Computed values

compound; space group; system; functional; remark; result
orthorhombic Ba2MnTe3 (101); Pnma, #62; -; r2SCAN+rVV10; -; surface energy per unit area 0.50 J/m2
monoclinic Sc3TeS; P2_1/m, #11; -; DFT (r2SCAN); -; "degree of elongation of the equilibrium particle shape 1.04; degree of flatness of the equilibrium particle shape 1.06; dominant facet family's share of the equilibrium crystal shape (ECS) area 31 %; Wulff-averaged surface energy 0.877 J/m2; nanoparticle formation energy (size 5 nm) -1.164 eV/atom; sphericity of the Wulff shape 0.93"
orthorhombic La(CN2)F; Cmcm, #63; -; DD-RSH-CAM with spin-orbit coupling; -; computed electronic band gap 5.02 eV
InSbTe2; R3m; -; r2SCAN+rVV10; -; "theoretical density 6.24 g/cc; decomposition energy (negative if stable) 135 meV per atom; cohesion energy 2.77 eV/atom; electronic DOS g(EF) 0.05 per eV per atom"
rhombohedral TaV2C2; R-3m, #166; neutral v_C; DFT (r2SCAN); -; change in total supercell magnetisation on introducing a vacancy 0.00 μB
layered perovskite Ca3Ti2O7; -; -; r2SCAN+rVV10; -; magnetization M 0.00 μB per atom
hexagonal ZnTe (zinc telluride); P6_422, #181; Li_Zn; derived from HSE06 and from a hydrogen-like model (on r2SCAN+rVV10's band mass); -; energy separation between the dopant's acceptor level and the closer band edge 0.02 eV
orthorhombic TbB; Cmcm, #63; -; r2SCAN+rVV10; 4f moments left out; magnetization M 0.00 μB per atom
tetragonal URhGa5; P4/mmm, #123; -; DFT (r2SCAN); -; lowest E_f (antisite pair) 2.24 eV
tetragonal In2SiTe; I-42d, #122; -; hybrid DFT (HSE06); -; heat of formation -0.15 eV/atom
orthorhombic ScAlB4; Cmmm, #65; -; r2SCAN+rVV10; -; "modulus of rigidity 157 GPa; Young's modulus 371 GPa"
tetragonal Ba3Sc2O6; I4/mmm, #139; -; optB86b-vdW; -; "theoretical density 5.43 g/cc; decomposition energy (negative if stable) -10 meV per atom"